Computed values

HSE06+D3 run on TiAsPO6F2 (P3m1) (remark: doubtful: the cell and its end members may not have kept one structure) finished: energy of mixing from TiP2O6F2 and TiAs2O6F2 in the P-3m1 structure = 8.610 meV/atom